* the reaction cyclo[CCCH2CHCHCCHCH]* + O* → cyclo[CCCHCHCCHCHCH]* + OH* on Rh(111): harmonic transition-state theory on RPBE//rev-vdW-DF2 log10(k_f/s⁻¹) at 200 °C, per site at unit coverages 1.8, log10(k_f/s⁻¹) at 300 °C, per site at unit coverages 3.9, log10(k_f/s⁻¹) at 400 °C, per site at unit coverages 5.3, log10 k_b (s⁻¹ per site, unit coverages) at 300 °C 3.3
* reaction MoCp(NO)* → Mo(Cp)* + NO* on Mo(321): harmonic transition-state theory on r2SCAN+rVV10//rev-vdW-DF2 (remark: the same calculation in rev-vdW-DF2 missed its lab check on barriers; a lower path, on which other bonds change too, may exist) log10 of the forward rate constant in s⁻¹ at 200 °C 4.2, log10 of the forward rate constant in s⁻¹ at 300 °C 6.0, log10 of the forward rate constant in s⁻¹ at 400 °C 7.2, log10 k_b (s⁻¹ per site, unit coverages) at 300 °C 6.4
* reaction Ru(Me-amd)2(CO)* → Ru(Me-amd)2* + CO* on Ru(10-15), Me-amd: N,N'-dimethylacetamidinate: harmonic transition-state theory on rev-vdW-DF2 (remark: this method missed its lab check on barriers; an earlier saddle may be higher) log10 of the forward rate constant in s⁻¹ at 200 °C 13.0, log10 of the forward rate constant in s⁻¹ at 300 °C 13.1, log10 of the forward rate constant in s⁻¹ at 400 °C 13.1, log10 k_b (s⁻¹ per site, unit coverages) at 300 °C 9.6